| formula | space group | case | method | result | lab value |
|---|---|---|---|---|---|
| AlRhO₃ | P6₃/mmc, No. 194 | - | r²SCAN | net spin moment 0.00 Bohr magnetons per atom | - |
| Y₁₆Ni₁₅AlO₅₅F | R3m, No. 160 | - | r2SCAN+U | cell volume per atom 10.8 A^3/atom | - |
| MnScHf3N5 | Cm | neutral N vacancy | r²SCAN | net magnetic moment of the vacancy supercell relative to the pristine supercell 0.92 μ_B | - |
| CuNb3O8 | P21/c | - | r²SCAN | net spin moment 0.00 Bohr magnetons per atom | - |
| Rb₄YSc₃S₈ | R-3m, No. 166 | - | r²SCAN | net spin moment 0.00 Bohr magnetons per atom | - |
| scandium orthoarsenate (ScAsO₄) | P2₁/c, No. 14 | - | r2SCAN+rVV10 | theoretical bandgap energy 2.71 eV | - |
| GaOBr | Pca21 | (010) surface | r2SCAN+rVV10 | ionization potential 7.18 eV | - |
| Cu2RuSiSe4 | I-42m | - | HSE | theoretical bandgap energy 0.97 eV | - |
| Zr₂₄O₇N₂₀ | P-31m, No. 162 | - | r²SCAN | volumetric mass density 6.93 g/cm^3; cohesive energy Ec 7.17 eV atom⁻¹; Fermi-level density of states 0.307 per eV per atom | - |
| CaAl₂ThO₆ | Pmn2₁, No. 31 | gap: HSE06, wavelength: 193, thickness: 500 | r2SCAN with independent particles and HSE06's gap | polarization anisotropy of the absorption onset 0.00 eV; absorption coefficient at 193 nm 0.00 per μm; theoretical maximum solar cell efficiency for a film 500 nm thick 0.0 %; high-frequency dielectric constant ε∞ in the independent-particle approximation 3.70; Abbe no. 56.7 | - |
| MnSiTe₃ | C2/m, No. 12 | - | r²SCAN | net spin moment 0.80 Bohr magnetons per atom | - |
| diboron trioxide (B₂O₃) | P-6, No. 174 | - | r²SCAN | volumetric mass density 1.47 g/cm^3; E_compound − E_competing phases 46 meV atom⁻¹; cohesive energy Ec 6.68 eV atom⁻¹ | B2O3 (amorphous): density 1.8 g/cm³; B2O3 (phase not stated): cohesive energy 6.18 eV per atom |